harmonic transition-state theory on rev-vdW-DF2 predicts that Ta(CH$_{3}$O)(NH)* dissociation into Ta(NH)* + CH$_{3}$O* on the nitrogen-terminated (10$\bar{1}$1) surface of ε-TaN (remark: this method missed its lab check on barriers) has a log10 of the forward rate coefficient in s⁻¹ at 200 °C of 2.1, a log10 of the forward rate coefficient in s⁻¹ at 300 °C of 3.8, a log10 of the forward rate coefficient in s⁻¹ at 400 °C of 5.1 and a lg(k$_{rev}$/s⁻¹) at 300 °C, site-normalised, unit coverages of 6.7.
harmonic transition-state theory on RPBE//rev-vdW-DF2 gives the reaction TiCpCl3* → TiCpCl2* + Cl* on Al-terminated γ-TiAl(110) (remark: may include the slab's own magnetism; only an estimate, as no saddle converged) a log10 of the forward rate coefficient in s⁻¹ at 200 °C of 7.7, a log10 of the forward rate coefficient in s⁻¹ at 300 °C of 8.4, a log10 of the forward rate coefficient in s⁻¹ at 400 °C of 8.9, a lg(k$_{rev}$/s⁻¹) at 300 °C, site-normalised, unit coverages of 6.1 and a log10 of the fraction of gas-phase collisions with the surface that lead to reaction at 300 °C of -6.9.
harmonic transition-state theory on r²SCAN+rVV10//rev-vdW-DF2 gives the reaction N2* → 2 N* on Ru(0001) precovered with 11.8 F per nm² (1.02 nm² cell) (remark: the same calculation in rev-vdW-DF2 missed its lab check on clean surfaces' barriers) a log10 of the forward rate coefficient in s⁻¹ at 200 °C of -22.5, a log10 of the forward rate coefficient in s⁻¹ at 300 °C of -16.5, a log10 of the forward rate coefficient in s⁻¹ at 400 °C of -12.3, a lg(k$_{rev}$/s⁻¹) at 300 °C, site-normalised, unit coverages of -13.1 and a log10 of the reactive sticking coefficient at 300 °C, neglecting site blocking by the layer of -29.2.
harmonic transition-state theory on rev-vdW-DF2 predicts that the reaction CH3CH2CH2CH2* → CH3CH2CH2CH* + H* on Al-terminated θ-CuAl2(001) (remark: this method missed its lab check on barriers) has a log10 of the forward rate coefficient in s⁻¹ at 200 °C of -1.3, a log10 of the forward rate coefficient in s⁻¹ at 300 °C of 1.3, a log10 of the forward rate coefficient in s⁻¹ at 400 °C of 3.1 and a lg(k$_{rev}$/s⁻¹) at 300 °C, site-normalised, unit coverages of 0.7.